Simulation summary

GaN, Nb substituting for Ga (Nb_Ga), charge 0, spin 1, about C3v symmetry, nucleus: Ga with 4 N at 1.93 to 1.95 Å, 3.24 Å from the atom with the most spin, mean of 6 alike by r²SCAN on HSE06 geometries → nuclear quadrupole coupling constant (NQCC) of gallium-69 -4.23 MHz, local spin population from Voronoi analysis 0.013 electrons
O vacancy with 2 N in place of 2 O beside it near the interface of amorphous Al2O3 on amorphous InGa3Zn2O8, 0.3 Å into the amorphous InGa3Zn2O8 from interface 1 by TASK (remark: one site in one model; shallow levels aren't counted; involves a charge at which two N have bonded as N2 or its anion; the defect moves or rebonds away from this site; includes a wider rearrangement of the stack) → thermodynamically stable charge state with EF at the valence band maximum of amorphous InGa3Zn2O8 6 e
clean Si(100) p(2×2) with asymmetric dimers, etch step COF2(g) → COF (on 2 Si) + F (on 1 Si) (COF2 breaking its C-F bond), 1.18 nm² cell by r²SCAN+rVV10 (remark: not checked against measurements; the path starts from an adduct; the saddle covers only a later part of the step) → activation energy Ea, referenced to the adsorbed state 0.43 eV, TS energy relative to separated reactants -1.18 eV
hydroxyl-terminated monoclinic HfO2(-111) with 2.3 terminal and 2.3 bridged OH per nm², band of the Hf-O stretch of OH bonded to two Hf (mixed with the antisymmetric Hf-O stretch of O bonded to three Hf and Mo; one mode per cell) at the reacting site after the step O-H* + MoF6 → O-MoF5* + HF, 1.3 nm² cell by rev-vdW-DF2 (remark: other bonds also changed, which the equation doesn't show; the product may have lower forms) → average length of the stretching bonds 2.053 angstrom
As on Se's site in free-standing monolayer GaSe by HSE (remark: such values missed their lab check) → trap level Et − Ev (0/-) 1.13 eV, trap depth Ec − Et (0/-) 1.72 eV, (0/-1) transition level referenced to vacuum -5.18 eV
wurtzite Al0.86Sc0.14N(0001) thin film sandwiched between MoSi2(110) electrodes under short-circuit conditions, 8 cation planes thick, ordered alloy with zigzag chains of the rarer cation, tetragonal MoSi2 strained to fit the film, abrupt single-domain model by PBEsol on r²SCAN+rVV10 geometries (remark: not checked against measurements; the electrode is strained by up to 7.5%; an electrode reconstructed) → out-of-plane internal field E_int in the film (positive if parallel to the polarization) 1.4 MV/cm
ZnGaInO4 in No. 10, Li substituting for Zn neighboring Sn substituting for In (Li_Zn–Sn_In), with its cations ordered, on the In site with 6 O neighbours at a mean 2.19 Å, net spin 1 μB at charge +1 and 0 μB at charge 0, in a metastable form at charge +1 by DD-r²SCAN + one-dimensional multiphonon theory with HSE06 coupling (remark: the pair isn't bound at some charges; from an extrapolated curve; near or past the s-wave limit, so it only shows fast capture; such values missed their lab check badly, and real capture can be far faster) → direct multiphonon hole capture cross-section at room temperature, charge state 0 2.1e-14 cm²
clean Ge(100)-p(2×2) (buckled dimers) + 0.8 HF/nm², recoil ejection of F from the surface, kick along the outward normal to the F atom, which has 1 F-Ge bond to the surface and is outermost, 1.28 nm² cell at 0 K by r²SCAN+rVV10 on r²SCAN geometries (remark: the same calculation in r2SCAN missed its lab check on differences between elements' cohesive energies) → energy required to fully detach neutral F without re-optimisation of any atomic positions 4.90 eV